Calculated properties

- Mn1 Nb2 S4 (C2): r2SCAN+rVV10 net magnetic moment μ 0.50 μB/atom
- cubic perovskite AgNiF3 (Pm-3m), transition: Néel: r2SCAN linear response Néel temperature in the mean-field approximation (linear response) 441 K
- Zn4N2ICl (P21): PBE mass density 4.81 g/cc, energy relative to competing phases 4 meV atom⁻¹, atomization energy per atom 2.57 eV/atom
- H2 Ni1 Pd1 (P4/mmm): r²SCAN net magnetic moment μ 0.00 μB/atom